Simulation summary

Task: estimate the r²SCAN result for MgCd2S3 (space group I-4m2) (+1% uniaxial strain along [001]).
Answer: calculated band-gap energy 2.18 eV